We ran r²SCAN on LaCu₂InGe (P4/nmm, No. 129) and found that its magnitude of e²qQ/h at the In site is 162 MHz, its highest In NQR frequency is 27.0 MHz, its principal EFG component V_zz at the Ge site is 1.93 ×10²¹ V/m², its asymmetry parameter η of the Ge EFG tensor is 0.00, its magnitude of e²qQ/h at the Ge site is 9.16 MHz and its highest Ge NQR frequency is 1.53 MHz.

When Ni4Zn3In (R-3m) is calculated with r²SCAN, the L* is 77, the a* coordinate in CIELAB color space is -1, the CIELAB b* is 22 and the C*_ab is 22.

When Na₅B₂P₃O₁₃ (P2₁, No. 4) is calculated with r²SCAN, the enthalpy of formation is -2.48 eV/atom.

We ran r²SCAN on Cu₅AuGa₂ (I4/mmm, No. 139) and found that its bulk modulus B is 148 GPa.

When V2CS (R-3m) is calculated with r²SCAN, the average interband ε₂ between 800 and 2500 nm is 44.

When Ag₂CoF₆ (P2₁/c, No. 14) is calculated with r2SCAN+U, the stiffness coefficient c11 is 43.9 GPa, the stiffness coefficient c12 is 16.7 GPa, the stiffness coefficient c13 is 36.5 GPa, the stiffness coefficient c22 is 43.4 GPa, the stiffness coefficient c23 is 36.2 GPa and the stiffness coefficient c33 is 78.7 GPa.

We ran r²SCAN on the 193Ir Mössbauer resonance in HfZr₂IrAu₂In₃ (Amm2, No. 38) and found that its Ir Mössbauer isomer shift with respect to iridium metal is 0.70 mm/s.

When Na3Ag3MnCl8 (R-3m) is calculated with r2SCAN+U shifted to the HSE06 gap, the optical absorption edge at 1 μm⁻¹ (direct transitions only) is 5.11 eV, the computed energy difference ΔE (absorption onset minus band gap) is 0.83 eV, the optical absorption edge at 10 μm⁻¹ (direct transitions only) is 6.09 eV, the 589 nm absorption coefficient due to k-conserving transitions is 0.00 per μm and the η_max of an ideal 0.5 μm thick solar cell (direct transitions only) is 0.0 %.

When FrRb₄I₅ (R-3m, No. 166) is calculated with r2SCAN+rVV10, the principal EFG component V_zz at the Fr site is -8.77 ×10²¹ V/m² and the asymmetry parameter η of the Fr EFG tensor is 0.00.

We ran r²SCAN on NiAl2 (I4/mcm) and found that its principal EFG component V_zz at the Ni site is -3.01 ×10²¹ V/m², its asymmetry parameter η of the Ni EFG tensor is 0.00, its magnitude of e²qQ/h at the Ni site is 11.8 MHz, its highest Ni NQR frequency is 5.90 MHz, its principal EFG component V_zz at the Al site is -2.58 ×10²¹ V/m² and its asymmetry parameter η of the Al EFG tensor is 0.69.

We ran r2SCAN + SOC on C₄H₄Al₂Br₆N₂ (P2₁/c, No. 14) and found that its valence-band spin splitting is 0.00 meV, its valence-band spin-splitting constant is 0.00 eV Å, its energy separation of the spin-split conduction bands is 0.00 meV and its conduction band spin splitting parameter α_c is 0.00 eV Å.

We ran r²SCAN on ScRuRhAl (Pmmm, No. 47) and found that its magnitude of e²qQ/h at the Al site is 4.20 MHz and its highest Al NQR frequency is 1.17 MHz.